According to r2SCAN meta-GGA, monoclinic lanthanum dititanate has a largest phonon frequency in the Brillouin zone of 830 cm^-1, a highest Γ-point LO phonon wavenumber of 823 cm^-1, an average phonon wavenumber of 340 cm^-1, a Debye temperature from the mean phonon frequency of 651 K, a width of the widest forbidden frequency range between phonon bands of 25 cm^-1 and a zero-point vibrational energy (ZPVE) of 63.1 meV atom⁻¹.

At the r2SCAN meta-GGA level, Ba3PdSn2O9 (P-3m1, trigonal) shows a largest phonon frequency in the Brillouin zone of 758 cm^-1, a highest Γ-point LO phonon wavenumber of 758 cm^-1, an average phonon wavenumber of 281 cm^-1, a Debye temperature from the mean phonon frequency of 538 K, a width of the widest forbidden frequency range between phonon bands of 76 cm^-1 and a zero-point vibrational energy (ZPVE) of 52.2 meV atom⁻¹.

At the r2SCAN meta-GGA level, CsNb(PO4)2 (C2/m) shows a largest phonon frequency in the Brillouin zone of 1282 cm^-1.

At the r²SCAN+U level, Ca4CoO6 (R-3c, rhombohedral) shows a largest phonon frequency in the Brillouin zone of 611 cm^-1, a highest Γ-point LO phonon wavenumber of 611 cm^-1, an average phonon wavenumber of 330 cm^-1, a Debye temperature from the mean phonon frequency of 632 K, a width of the widest forbidden frequency range between phonon bands of 0 cm^-1 and a zero-point vibrational energy (ZPVE) of 61.3 meV atom⁻¹.

At the r²SCAN+U level, BaCaCo2F8 (P-1, triclinic) shows a largest phonon frequency in the Brillouin zone of 489 cm^-1, a highest Γ-point LO phonon wavenumber of 488 cm^-1, an average phonon wavenumber of 237 cm^-1, a Debye temperature from the mean phonon frequency of 456 K, a width of the widest forbidden frequency range between phonon bands of 0 cm^-1 and a zero-point vibrational energy (ZPVE) of 44.2 meV atom⁻¹.

At the r2SCAN meta-GGA level, CaGa2S4 (calcium gallium sulfide) (Fddd, orthorhombic) shows a largest phonon frequency in the Brillouin zone of 412 cm^-1, an average phonon wavenumber of 217 cm^-1, a Debye temperature from the mean phonon frequency of 416 K, a width of the widest forbidden frequency range between phonon bands of 34 cm^-1, a zero-point vibrational energy (ZPVE) of 40.3 meV atom⁻¹ and a cV(298 K) of 0.510 J/(g K).

At the r2SCAN meta-GGA level, HfZrGa (Fmmm, orthorhombic) shows a largest phonon frequency in the Brillouin zone of 230 cm^-1, an average phonon wavenumber of 141 cm^-1, a Debye temperature from the mean phonon frequency of 271 K, a width of the widest forbidden frequency range between phonon bands of 0 cm^-1, a zero-point vibrational energy (ZPVE) of 26.3 meV atom⁻¹ and a cV(298 K) of 0.211 J/(g K).

According to r²SCAN+U, CuMnVO4 (Cmcm, orthorhombic) has a largest phonon frequency in the Brillouin zone of 862 cm^-1, a highest Γ-point LO phonon wavenumber of 860 cm^-1, an average phonon wavenumber of 333 cm^-1, a Debye temperature from the mean phonon frequency of 638 K, a width of the widest forbidden frequency range between phonon bands of 189 cm^-1 and a zero-point vibrational energy (ZPVE) of 61.9 meV atom⁻¹.

At the r2SCAN meta-GGA level, FeSi (iron monosilicide) (Pm-3m, cubic) (remark: may be too low, without LO-TO splitting) shows a largest phonon frequency in the Brillouin zone of 514 cm^-1.

According to r2SCAN meta-GGA, CuIn5S8 thiospinel has a largest phonon frequency in the Brillouin zone of 364 cm^-1, an average phonon wavenumber of 190 cm^-1, a Debye temperature from the mean phonon frequency of 364 K, a width of the widest forbidden frequency range between phonon bands of 18 cm^-1, a zero-point vibrational energy (ZPVE) of 35.2 meV atom⁻¹ and a cV(298 K) of 0.359 J/(g K).

At the r²SCAN+U level, LiFe2F6 (P42nm, tetragonal) shows a largest phonon frequency in the Brillouin zone of 583 cm^-1, a highest Γ-point LO phonon wavenumber of 583 cm^-1, an average phonon wavenumber of 285 cm^-1, a Debye temperature from the mean phonon frequency of 547 K, a width of the widest forbidden frequency range between phonon bands of 0 cm^-1 and a zero-point vibrational energy (ZPVE) of 53.0 meV atom⁻¹.

According to r²SCAN+U, CoSnO3 (cobalt metastannate) (R-3, rhombohedral) has a largest phonon frequency in the Brillouin zone of 651 cm^-1, an average phonon wavenumber of 351 cm^-1, a Debye temperature from the mean phonon frequency of 673 K, a width of the widest forbidden frequency range between phonon bands of 23 cm^-1, a zero-point vibrational energy (ZPVE) of 65.2 meV atom⁻¹ and a cV(298 K) of 0.427 J/(g K).

According to r2SCAN meta-GGA, Pb2WO5 (C2/m, monoclinic) has a largest phonon frequency in the Brillouin zone of 947 cm^-1, an average phonon wavenumber of 294 cm^-1, a Debye temperature from the mean phonon frequency of 565 K, a width of the widest forbidden frequency range between phonon bands of 307 cm^-1, a zero-point vibrational energy (ZPVE) of 54.8 meV atom⁻¹ and a cV(298 K) of 0.238 J/(g K).

According to r2SCAN meta-GGA, Ba(O2)3 (C2/c, monoclinic) (remark: may be too low, without LO-TO splitting) has a largest phonon frequency in the Brillouin zone of 1389 cm^-1.

At the r²SCAN+rVV10 level, Fr2S2 (Immm) shows a largest phonon frequency in the Brillouin zone of 482 cm^-1, an average phonon wavenumber of 112 cm^-1, a Debye temperature from the mean phonon frequency of 214 K, a width of the widest forbidden frequency range between phonon bands of 320 cm^-1, a zero-point vibrational energy (ZPVE) of 20.8 meV atom⁻¹ and a cV(298 K) of 0.187 J/(g K).

At the r²SCAN+rVV10 level, K6CdTe4 (P63mc, hexagonal) shows a largest phonon frequency in the Brillouin zone of 166 cm^-1, a highest Γ-point LO phonon wavenumber of 166 cm^-1, an average phonon wavenumber of 93 cm^-1, a Debye temperature from the mean phonon frequency of 178 K, a width of the widest forbidden frequency range between phonon bands of 0 cm^-1 and a zero-point vibrational energy (ZPVE) of 17.2 meV atom⁻¹.

According to r2SCAN meta-GGA, hocartite (Ag2FeSnS4) has a largest phonon frequency in the Brillouin zone of 343 cm^-1, a highest Γ-point LO phonon wavenumber of 335 cm^-1, an average phonon wavenumber of 177 cm^-1, a Debye temperature from the mean phonon frequency of 340 K, a width of the widest forbidden frequency range between phonon bands of 29 cm^-1 and a zero-point vibrational energy (ZPVE) of 33.0 meV atom⁻¹.

At the r²SCAN+U+rVV10 level, Mg3CoCl8 (R-3m, rhombohedral) shows a largest phonon frequency in the Brillouin zone of 380 cm^-1, a highest Γ-point LO phonon wavenumber of 377 cm^-1, an average phonon wavenumber of 199 cm^-1, a Debye temperature from the mean phonon frequency of 383 K, a width of the widest forbidden frequency range between phonon bands of 0 cm^-1 and a zero-point vibrational energy (ZPVE) of 37.1 meV atom⁻¹.

At the r2SCAN meta-GGA level, CsTe2O6 (R-3m, rhombohedral) shows a largest phonon frequency in the Brillouin zone of 751 cm^-1, a highest Γ-point LO phonon wavenumber of 736 cm^-1, an average phonon wavenumber of 325 cm^-1, a Debye temperature from the mean phonon frequency of 623 K, a width of the widest forbidden frequency range between phonon bands of 9 cm^-1 and a zero-point vibrational energy (ZPVE) of 60.4 meV atom⁻¹.

At the r2SCAN meta-GGA level, Ba3MgRh2O9 (P63/mmc, hexagonal) (remark: may be too low, without LO-TO splitting) shows a largest phonon frequency in the Brillouin zone of 727 cm^-1.

At the r2SCAN meta-GGA level, Ti6O (P-31m, trigonal) shows a largest phonon frequency in the Brillouin zone of 507 cm^-1, an average phonon wavenumber of 253 cm^-1, a Debye temperature from the mean phonon frequency of 485 K, a width of the widest forbidden frequency range between phonon bands of 121 cm^-1, a zero-point vibrational energy (ZPVE) of 47.0 meV atom⁻¹ and a cV(298 K) of 0.502 J/(g K).

According to r²SCAN+U, Tutton salt Rb2Mn(SO4)2·6H2O has a largest phonon frequency in the Brillouin zone of 3520 cm^-1, a highest Γ-point LO phonon wavenumber of 3520 cm^-1, an average phonon wavenumber of 913 cm^-1, a Debye temperature from the mean phonon frequency of 1751 K, a width of the widest forbidden frequency range between phonon bands of 1619 cm^-1 and a zero-point vibrational energy (ZPVE) of 169.7 meV atom⁻¹.

At the r²SCAN+rVV10 level, Ca2Bi2Se5 (P-3m1, trigonal) shows a largest phonon frequency in the Brillouin zone of 264 cm^-1, a highest Γ-point LO phonon wavenumber of 264 cm^-1, an average phonon wavenumber of 126 cm^-1, a Debye temperature from the mean phonon frequency of 242 K, a width of the widest forbidden frequency range between phonon bands of 0 cm^-1 and a zero-point vibrational energy (ZPVE) of 23.4 meV atom⁻¹.

At the r2SCAN meta-GGA level, Ba3PtO5 (P4/mbm, tetragonal) (remark: has imaginary modes; may be too low, without LO-TO splitting) shows a largest phonon frequency in the Brillouin zone of 666 cm^-1.